- Zr-site Ta in amorphous Cu50Zr50, site average: RPBE on r2SCAN geometries (remark: not checked against measurements; a learned potential made the glass; only 1 site gave a value; sites were chosen for an easy hop of the host's atom) energy gained on bringing a Zr vacancy from far away to a neighbouring site -0.38 eV, E_m into a neighbouring V_Zr 0.61 eV